DFT results

GGA-PBEsol run on Si at the Σ7 (0001) twist grain boundary in hcp Ru, 0.75 solute atoms per nm² (remark: the same calculation in r2SCAN missed its lab check) finished: strongest-binding-site segregation energy, relative to the most stable site in bulk Ru (negative if bound) = -0.64 eV